Crystal  Case  Theory  Remark  Result
H–Se pair (neutral atoms, isolated)  lowest state found, φ defined by V(r) = (Z_1Z_2e²/4πε_0r)φ(r)  scalar-relativistic r2SCAN  not checked against measurements  Coulomb screening function at an internuclear distance of 0.05 Å 0.676; Coulomb screening function at an internuclear distance of 0.07 Å 0.593; Coulomb screening function at an internuclear distance of 0.1 Å 0.498; Coulomb screening function at an internuclear distance of 0.125 Å 0.435; Coulomb screening function at an internuclear distance of 0.15 Å 0.380; Coulomb screening function at an internuclear distance of 0.2 Å 0.291
Nb–Os pair (neutral atoms, isolated)  lowest state found, φ defined by V(r) = (Z_1Z_2e²/4πε_0r)φ(r)  scalar-relativistic r2SCAN  not checked against measurements; lacks spin-orbit coupling, which matters here  Coulomb screening function at an internuclear distance of 1.1 Å 0.00324; Coulomb screening function at an internuclear distance of 1.2 Å 0.00208; Coulomb screening function at an internuclear distance of 1.3 Å 0.00127; Coulomb screening function at an internuclear distance of 1.4 Å 0.000723; Coulomb screening function at an internuclear distance of 1.5 Å 0.000353; Coulomb screening function at an internuclear distance of 1.6 Å 0.000108
Kr–Au pair (neutral atoms, isolated)  lowest state found, φ defined by V(r) = (Z_1Z_2e²/4πε_0r)φ(r)  scalar-relativistic r2SCAN  not checked against measurements  Coulomb screening function at an internuclear distance of 0.35 Å 0.0829; Coulomb screening function at an internuclear distance of 0.4 Å 0.0654; Coulomb screening function at an internuclear distance of 0.45 Å 0.0518; Coulomb screening function at an internuclear distance of 0.5 Å 0.0409; Coulomb screening function at an internuclear distance of 0.6 Å 0.0262; Coulomb screening function at an internuclear distance of 0.7 Å 0.0177
Al–Au pair (neutral atoms, isolated)  lowest state found, φ defined by V(r) = (Z_1Z_2e²/4πε_0r)φ(r)  scalar-relativistic r2SCAN  not checked against measurements  Coulomb screening function at an internuclear distance of 0.25 Å 0.163; Coulomb screening function at an internuclear distance of 0.3 Å 0.125; Coulomb screening function at an internuclear distance of 0.35 Å 0.0984; Coulomb screening function at an internuclear distance of 0.4 Å 0.0785; Coulomb screening function at an internuclear distance of 0.45 Å 0.0630; Coulomb screening function at an internuclear distance of 0.5 Å 0.0507
Ge–Cd pair (neutral atoms, isolated)  lowest state found, φ defined by V(r) = (Z_1Z_2e²/4πε_0r)φ(r)  scalar-relativistic r2SCAN  not checked against measurements; the basis may hold a barely bound electron too tightly  Coulomb screening function at an internuclear distance of 0.35 Å 0.100
Cd–Hf pair (neutral atoms, isolated)  lowest state found, φ defined by V(r) = (Z_1Z_2e²/4πε_0r)φ(r)  scalar-relativistic r2SCAN  not checked against measurements; lacks spin-orbit coupling, which matters here  Coulomb screening function at an internuclear distance of 1.1 Å 0.00354; Coulomb screening function at an internuclear distance of 1.2 Å 0.00252; Coulomb screening function at an internuclear distance of 1.3 Å 0.00180; Coulomb screening function at an internuclear distance of 1.4 Å 0.00129; Coulomb screening function at an internuclear distance of 1.5 Å 0.000930; Coulomb screening function at an internuclear distance of 1.6 Å 0.000672
an isolated pair of neutral Ti and Kr atoms  lowest electronic state found, the interaction energy over the bare nuclei's repulsion  scalar-relativistic r2SCAN  not checked against measurements; r2SCAN's free Ti atom has a configuration that isn't the lowest in CCSD(T)  Coulomb screening function at an internuclear distance of 2.6 Å 5.13e-05; Coulomb screening function at an internuclear distance of 2.8 Å 1.97e-05; Coulomb screening function at an internuclear distance of 3 Å 4.68e-06
Ba–Ir pair (neutral atoms, isolated)  lowest state found, φ defined by V(r) = (Z_1Z_2e²/4πε_0r)φ(r)  scalar-relativistic r2SCAN  not checked against measurements; lacks spin-orbit coupling, which matters here  Coulomb screening function at an internuclear distance of 2 Å -8.97e-05; Coulomb screening function at an internuclear distance of 2.2 Å -0.000137
Si–Os pair (neutral atoms, isolated)  lowest state found, φ defined by V(r) = (Z_1Z_2e²/4πε_0r)φ(r)  scalar-relativistic r2SCAN  not checked against measurements; lacks spin-orbit coupling, which matters here  Coulomb screening function at an internuclear distance of 1.5 Å 0.000765; Coulomb screening function at an internuclear distance of 1.6 Å 0.000290; Coulomb screening function at an internuclear distance of 1.8 Å -0.000301; Coulomb screening function at an internuclear distance of 2 Å -0.000569
an isolated pair of neutral Hf and Bi atoms  lowest electronic state found, the interaction energy over the bare nuclei's repulsion  scalar-relativistic r2SCAN  not checked against measurements; lacks spin-orbit coupling, which matters here  Coulomb screening function at an internuclear distance of 2 Å 8.34e-05; Coulomb screening function at an internuclear distance of 2.2 Å -9.91e-06; Coulomb screening function at an internuclear distance of 2.4 Å -5.39e-05
an isolated pair of neutral Se and Sb atoms  lowest electronic state found, the interaction energy over the bare nuclei's repulsion  scalar-relativistic r2SCAN  not checked against measurements  Coulomb screening function at an internuclear distance of 1.3 Å 0.00289; Coulomb screening function at an internuclear distance of 1.4 Å 0.00203; Coulomb screening function at an internuclear distance of 1.5 Å 0.00138; Coulomb screening function at an internuclear distance of 1.6 Å 0.000881; Coulomb screening function at an internuclear distance of 1.8 Å 0.000231; Coulomb screening function at an internuclear distance of 2 Å -0.000111
Ne–As pair (neutral atoms, isolated)  lowest state found, φ defined by V(r) = (Z_1Z_2e²/4πε_0r)φ(r)  scalar-relativistic r2SCAN  not checked against measurements  Coulomb screening function at an internuclear distance of 0.45 Å 0.0860; Coulomb screening function at an internuclear distance of 0.5 Å 0.0705; Coulomb screening function at an internuclear distance of 0.6 Å 0.0495; Coulomb screening function at an internuclear distance of 0.7 Å 0.0351; Coulomb screening function at an internuclear distance of 0.8 Å 0.0239; Coulomb screening function at an internuclear distance of 0.9 Å 0.0160
an isolated pair of neutral Ag and Cs atoms  lowest electronic state found, the interaction energy over the bare nuclei's repulsion  scalar-relativistic r2SCAN  not checked against measurements  Coulomb screening function at an internuclear distance of 1.4 Å 0.00189; Coulomb screening function at an internuclear distance of 1.5 Å 0.00134; Coulomb screening function at an internuclear distance of 1.6 Å 0.000946; Coulomb screening function at an internuclear distance of 1.8 Å 0.000458; Coulomb screening function at an internuclear distance of 2 Å 0.000200; Coulomb screening function at an internuclear distance of 2.2 Å 5.9e-05
an isolated pair of neutral C and Pd atoms  lowest electronic state found, the interaction energy over the bare nuclei's repulsion  scalar-relativistic r2SCAN  not checked against measurements  Coulomb screening function at an internuclear distance of 1 Å 0.00731; Coulomb screening function at an internuclear distance of 1.1 Å 0.00409; Coulomb screening function at an internuclear distance of 1.2 Å 0.00194; Coulomb screening function at an internuclear distance of 1.3 Å 0.000489; Coulomb screening function at an internuclear distance of 1.4 Å -0.000474; Coulomb screening function at an internuclear distance of 1.5 Å -0.00109
F–Bi pair (neutral atoms, isolated)  lowest state found, φ defined by V(r) = (Z_1Z_2e²/4πε_0r)φ(r)  scalar-relativistic r2SCAN  not checked against measurements  Coulomb screening function at an internuclear distance of 0.6 Å 0.0367; Coulomb screening function at an internuclear distance of 0.7 Å 0.0251; Coulomb screening function at an internuclear distance of 0.8 Å 0.0175
Rh–Ta pair (neutral atoms, isolated)  lowest state found, φ defined by V(r) = (Z_1Z_2e²/4πε_0r)φ(r)  scalar-relativistic r2SCAN  not checked against measurements; lacks spin-orbit coupling, which matters here  Coulomb screening function at an internuclear distance of 1.1 Å 0.00304; Coulomb screening function at an internuclear distance of 1.2 Å 0.00197; Coulomb screening function at an internuclear distance of 1.3 Å 0.00123; Coulomb screening function at an internuclear distance of 1.4 Å 0.000721; Coulomb screening function at an internuclear distance of 1.5 Å 0.000375; Coulomb screening function at an internuclear distance of 1.6 Å 0.000143
Li–Ru pair (neutral atoms, isolated)  lowest state found, φ defined by V(r) = (Z_1Z_2e²/4πε_0r)φ(r)  scalar-relativistic r2SCAN  not checked against measurements  Coulomb screening function at an internuclear distance of 0.35 Å 0.148; Coulomb screening function at an internuclear distance of 0.4 Å 0.119; Coulomb screening function at an internuclear distance of 0.45 Å 0.0962; Coulomb screening function at an internuclear distance of 0.5 Å 0.0782; Coulomb screening function at an internuclear distance of 0.6 Å 0.0531; Coulomb screening function at an internuclear distance of 0.7 Å 0.0370
an isolated pair of neutral He and Sn atoms  lowest electronic state found, the interaction energy over the bare nuclei's repulsion  scalar-relativistic r2SCAN  not checked against measurements  Coulomb screening function at an internuclear distance of 2.4 Å 0.000140; Coulomb screening function at an internuclear distance of 2.6 Å 6.46e-05
Ne–Ti pair (neutral atoms, isolated)  lowest state found, φ defined by V(r) = (Z_1Z_2e²/4πε_0r)φ(r)  scalar-relativistic r2SCAN  not checked against measurements; r2SCAN's free Ti atom has a configuration that isn't the lowest in CCSD(T)  Coulomb screening function at an internuclear distance of 1.3 Å 0.00534; Coulomb screening function at an internuclear distance of 1.4 Å 0.00373; Coulomb screening function at an internuclear distance of 1.5 Å 0.00255; Coulomb screening function at an internuclear distance of 1.6 Å 0.00176; Coulomb screening function at an internuclear distance of 1.8 Å 0.000845; Coulomb screening function at an internuclear distance of 2 Å 0.000394
C–Cl pair (neutral atoms, isolated)  lowest state found, φ defined by V(r) = (Z_1Z_2e²/4πε_0r)φ(r)  scalar-relativistic r2SCAN  not checked against measurements  Coulomb screening function at an internuclear distance of 0.8 Å 0.0370; Coulomb screening function at an internuclear distance of 0.9 Å 0.0231; Coulomb screening function at an internuclear distance of 1 Å 0.0132; Coulomb screening function at an internuclear distance of 1.1 Å 0.00640; Coulomb screening function at an internuclear distance of 1.2 Å 0.00186; Coulomb screening function at an internuclear distance of 1.3 Å -0.00109
Li–Ga pair (neutral atoms, isolated)  lowest state found, φ defined by V(r) = (Z_1Z_2e²/4πε_0r)φ(r)  scalar-relativistic r2SCAN  not checked against measurements  Coulomb screening function at an internuclear distance of 1.3 Å 0.00631; Coulomb screening function at an internuclear distance of 1.4 Å 0.00469; Coulomb screening function at an internuclear distance of 1.5 Å 0.00340; Coulomb screening function at an internuclear distance of 1.6 Å 0.00237; Coulomb screening function at an internuclear distance of 1.8 Å 0.000926; Coulomb screening function at an internuclear distance of 2 Å -0.000212
Na–In pair (neutral atoms, isolated)  lowest state found, φ defined by V(r) = (Z_1Z_2e²/4πε_0r)φ(r)  scalar-relativistic r2SCAN  not checked against measurements  Coulomb screening function at an internuclear distance of 0.2 Å 0.252; Coulomb screening function at an internuclear distance of 0.25 Å 0.194; Coulomb screening function at an internuclear distance of 0.3 Å 0.153; Coulomb screening function at an internuclear distance of 0.35 Å 0.125; Coulomb screening function at an internuclear distance of 0.4 Å 0.102; Coulomb screening function at an internuclear distance of 0.45 Å 0.0831
Ru–Ag pair (neutral atoms, isolated)  lowest state found, φ defined by V(r) = (Z_1Z_2e²/4πε_0r)φ(r)  scalar-relativistic r2SCAN  not checked against measurements  Coulomb screening function at an internuclear distance of 0.35 Å 0.0968; Coulomb screening function at an internuclear distance of 0.4 Å 0.0758; Coulomb screening function at an internuclear distance of 0.45 Å 0.0608; Coulomb screening function at an internuclear distance of 0.5 Å 0.0498; Coulomb screening function at an internuclear distance of 0.6 Å 0.0342; Coulomb screening function at an internuclear distance of 0.7 Å 0.0231
an isolated pair of neutral Br and Ag atoms  lowest electronic state found, the interaction energy over the bare nuclei's repulsion  scalar-relativistic r2SCAN  not checked against measurements  Coulomb screening function at an internuclear distance of 2.2 Å -0.000254